Calculated properties

Task: estimate the HSE06 result for the Y_Al–Cl_O complex in α-aluminum(III) oxide (R-3c) (charge +2, spin 1/2, about C1 symmetry, nucleus: O with 4 Al at 1.87 to 2.01 Å, 2.47 Å from the atom with the most spin) (remark: the sign means little, as η is near 1).
Answer: oxygen-17 quadrupole coupling constant (QCC) -1.16 MHz and quadrupolar asymmetry parameter ηQ 0.96

Q: What does binary-encounter-Bethe (BEB) theory on G0W0 levels//ωB97X-D3(BJ) give for gaseous Al(OiPr)2 (name: diisopropoxoaluminium) (remark: this method missed its lab check)?
A: The maximum total EI cross section is 24.1 Å².

Task: estimate the DD-PBE0 on HSE06 geometries result for Cr on Ge's site in diamond-cubic Ge (Fd-3m) (at the measured lattice, charge 0, spin 1, about Td symmetry, nucleus: Cr with 4 Ge at 2.47 to 2.48 Å, part of the defect and with the most spin) (remark: transition-metal guests' couplings missed their lab check; may be spin-contaminated; the orbital term is left out, and may be large).
Answer: isotropic ⁵³Cr hyperfine coupling constant 10.8 MHz and b(⁵³Cr) (hyperfine convention A∥ = a_iso + 2b) 0.00 MHz

Q: What does rev-vdW-DF2 give for the reaction Ru(cymene)(tmm)* → Ru(cyclo[C(CH(CH3)2)CHCHC(CH2)CHCH])(tmm)* + H* on Ru(0001) precovered with 5.0 O per nm² (1.59 nm² cell, cymene: p-cymene, tmm: trimethylenemethane)?
A: The TS C···H distance (bond cleavage) is 1.44 angstrom, the magnitude of the imaginary frequency at the transition state in the rigid-slab approximation is 845 1/cm, the total net Bader charge of the adsorbed species in the TS geometry is 0.04 e and the ΔZPE‡ (forward) is -0.20 eV.

Task: estimate the optB88-vdW//rev-vdW-DF2 result for an adsorbed H atom on the Al-terminated Al3Ti(110) surface precovered with 3.6 N(CH3)2/nm² (1.4 nm² cell) (remark: the same calculation in rev-vdW-DF2 missed its lab check on clean surfaces).
Answer: E_f [reference species: H2(g)] -0.39 eV and ΔE_ads relative to the clean surface (positive = weaker adsorption) -0.26 eV

Task: estimate the HSE06 result for the V_O–Sc_Hf complex in baddeleyite-type hafnium(IV) oxide (on the O site with 4 Hf neighbours at a mean 2.20 Å, net spin 0 μB at charge -1 and 1 μB at charge -2) (remark: the pair isn't bound at some charges; the host also self-traps holes; such energies were too low in their lab check).
Answer: vertical emission energy for radiative hole capture at charge state -2 4.83 eV

Q: What does RPBE//rev-vdW-DF2 give for the reaction Cu(cod)* → Cu* + cod* on Al/Cu-terminated θ-CuAl2(101) (cod: 1,5-cyclooctadiene) (remark: this method puts whole depositions too far uphill)?
A: The ΔE of reaction with adsorbates at infinite separation is -0.08 eV.

Q: What does binary-encounter-Bethe (BEB) theory on G0W0 levels//ωB97X-D3(BJ) give for gaseous Ge(hmds) (name: (bis(trimethylsilyl)amido)germanium) (remark: not checked against measurements)?
A: The total electron impact ionisation cross-section at 50 eV is 31.9 Å², the total electron impact ionisation cross-section at 70 eV is 32.8 Å², the total electron impact ionisation cross-section at 100 eV is 31.1 Å², the total electron impact ionisation cross-section at 200 eV is 23.7 Å², the total electron impact ionisation cross-section at 500 eV is 13.5 Å² and the total electron impact ionisation cross-section at 1000 eV is 8.07 Å².

Q: What does r2SCAN give for the La_Zr–C_O complex in ordered Hf0.5Zr0.5O2 (Pc) (polar orthorhombic phase, Hf and Zr in alternate (001) planes, charge -1, on the O site with 2 Hf at 2.13 to 2.25 Å and 2 Zr at 2.13 to 2.26 Å, atom: O with 1 Hf at 2.02 Å, 1 Zr at 2.06 Å and 1 La at 2.29 Å, 2.3 Å from the defect)?
A: The ground-state q_Bader(O) is -1.30 e and the Bader charge difference Δq of O (defective minus pristine crystal) is 0.02 e.

Task: estimate the harmonic transition-state theory on RPBE//rev-vdW-DF2 result for the reaction HfH(NH2)CpCl* → HfH(NH2)(Cp)* + Cl* on Hf/N-terminated HfN(100).
Answer: decadic logarithm of the forward rate coefficient in s⁻¹ at 200 °C 9.0, decadic logarithm of the forward rate coefficient in s⁻¹ at 300 °C 9.6, decadic logarithm of the forward rate coefficient in s⁻¹ at 400 °C 10.1 and log10 of the reverse reaction rate per site in s⁻¹ at unit coverages and 300 °C 8.7

Q: What does r2SCAN give for cleavage along a (100) plane doped with Ir at Mo sites in molybdenum (Im-3m) (2.52 Ir per nm² or 1 per 4 primitive cells of the plane, neutral cell, cut between atomic planes 1.58 Å apart) (remark: r2SCAN probably overstates the clean faces' magnetism)?
A: The maximum local magnetic moment at a rigid opening of 2.2 Å is 0.62 Bohr magnetons and the largest site magnetic moment with the two halves moved rigidly far apart is 0.58 Bohr magnetons.

Q: What does r2SCAN on r2SCAN+rVV10 geometries give for one Ar atom in a-SiOₓ (x = 1.5, Si44O66 model) (at one cell's lowest site, centred 3.36 Å from the nearest atom of the undisturbed glass, closest contact Ar to O 3.38 Å) (remark: not checked against measurements; the glass is a bond-switching model)?
A: The solution energy (relative to the free gas, negative if bound) is -0.11 eV.

Q: What does r2SCAN give for W on Si's site in TiSi (Pnma)?
A: The QTAIM atomic charge q(W) is -1.00 e, the W site moment, m(W) is 0 Bohr magnetons, the defect relaxation volume is 8.0 Å3, the closest W-Ti contact is 2.52 angstrom and the closest W-Si contact is 2.53 angstrom.

Q: What does r2SCAN on HSE06 geometries give for the Hf_Al–C_N complex in aluminium nitride (charge +1, spin 1/2, about C3v symmetry, nucleus: N with 4 Al at 1.89 to 1.90 Å, 2.94 Å from the atom with the most spin, mean of 3 alike) (remark: in a test radical the isotropic part was over 25% off the all-electron value)?
A: The isotropic hyperfine parameter A_iso of ¹⁴N is 6.27 MHz and the ¹⁴N anisotropic hyperfine constant b (A∥ = a + 2b) is 3.27 MHz.

Q: What does HISS give for O-site Cl in amorphous Ga-Zn mixed oxide ([Ga]:[Zn] = 1:1) (at an O site originally bonded to Ga at 1.83 Å, Ga at 1.84 Å, Zn at 1.98 Å) (remark: a learned potential made the glass; not checked against measurements; one site in one model; one of its charges may have a lower form; the ion has left its site, so it's more like an interstitial near a neutral vacancy; includes a lasting rearrangement of the glass)?
A: The E_CBM - E(+/−) is 0.35 eV.

Task: estimate the optB86b-vdW result for a 5-layer stack of H-MoTe2 in AbA CaC AbA BcB CaC stacking (sites lettered from the bottom, anions in capitals) (remark: not checked against measurements; sensitive to the choice of valence shells).
Answer: interlayer adhesion energy per interface 24.93 meV/Å^2

Q: What does RPBE//r2SCAN+rVV10 give for the reaction O-H* + InCl3 → O-InCl2* + HCl (first ligand exchange) on hydroxylated wurtzite ZnO(0001) facet with bridging OH groups at a density of 5.6 per square nanometre (1.08 nm² cell) (remark: not checked against measurements; the polar slab has an unscreened field)?
A: The reaction energy from separated reactants to separated products is -0.24 eV, the energy of the adsorbed products relative to the separated reactants, prior to desorption is -0.23 eV and the ΔE_des (gaseous product) is -0.01 eV.

Q: What does r2SCAN give for a Ga atom (bonded to 5 O; 2.97 Å from the defect) at interstitial H (charge -1; as H on metal; nearest metals Ga at 1.7 Å, Zn at 1.8 Å, Ga at 2.8 Å, Ga at 3.0 Å and Ga at 3.1 Å) in amorphous In-Ga-Zn-O (In:Ga:Zn = 1:4:1) (remark: such values missed their lab check; a learned potential made the glass; usually not the lowest form at this charge)?
A: The C_Q(⁷¹Ga) is 15.0 MHz and the ηQ is 0.80.

Q: What does HISS give for a silicon vacancy close to the Si(001)/Si4O5N2 interface (3.4 Å into the Si from interface 1, at a site bonded to 4 Si, Fermi level at the VBM of Si, against Si) (remark: one site in one model; the defect moves or rebonds away from this site; not checked against measurements)?
A: The formation energy, charge state -3 is 8.97 eV.

Q: What does HSE06 on r2SCAN geometries give for an In atom (bonded to 6 O at 2.11 to 2.25 Å) in amorphous indium gallium oxide with an atomic In:Ga ratio of 3:1 (defect-free, quenched sample 6) (remark: such values missed their lab check, which had only other elements; a learned potential made the glass)?
A: The C_Q(¹¹⁵In) is 155 MHz.

Q: What does r2SCAN give for a complex of a substitutional vanadium impurity at the silicon site and a substitutional gallium impurity at the silicon site in 4H-carborundum (on the hexagonal site of Si and the quasi-cubic site of Si, net spin 0 μB at charge 0 and 1 μB at charge -1) (remark: such values missed their lab check)?
A: The 0 K emission peak width (FWHM) for capture of a CBM electron by the 0 charge state is 0.39 eV and the free-to-bound emission linewidth at 0 K (hole capture in charge state -1) is 0.39 eV.

Task: estimate the HSE06 on r2SCAN geometries result for an O atom (bonded to 1 In and 3 Zn; 3.84 Å from the defect) at an O vacancy (charge +2; the missing O was bonded to 1 In and 3 Zn; nearest metals In at 1.9 Å, Zn at 2.2 Å, Zn at 2.6 Å, Zn at 3.0 Å and Zn at 3.3 Å) in amorphous indium zinc oxide with an atomic In:Zn ratio of 1:1 (remark: such values missed their lab check; a learned potential made the glass; includes a lasting rearrangement of the glass; the sign means little, as η is near 1).
Answer: NQCC C_Q for ¹⁷O 3.18 MHz

Q: What does harmonic transition-state theory on r2SCAN+rVV10//rev-vdW-DF2 give for cyclo[CCH(O)CHCHCH]* + * → cyclo[CCHCHCHCH]* + O* over Cu(111) (remark: the same calculation in rev-vdW-DF2 missed its lab check on barriers)?
A: The decadic logarithm of the forward rate coefficient in s⁻¹ at 200 °C is 6.2, the decadic logarithm of the forward rate coefficient in s⁻¹ at 300 °C is 7.4, the decadic logarithm of the forward rate coefficient in s⁻¹ at 400 °C is 8.2 and the log10 of the reverse reaction rate per site in s⁻¹ at unit coverages and 300 °C is 3.3.

Task: estimate the r2SCAN ΔSCF on r2SCAN+rVV10 geometries result for a Hf atom (in Cl2Hf; bonded to 2 Cl, and to 5 Ti of the surface) of reacted HfCl4 (split into Cl2Hf (on Ti) and 2 × Cl (on Ti)) on bare Ti(0001) (coverage 0.84 per nm²) (remark: its lab check passed, but had no case like this; its calibration, in a metal, may not carry over; other products may be lower; less sure for a transition metal in a compound).
Answer: Hf 4f7/2 BE (vs. EF, one-point calibration to experiment) 14.70 eV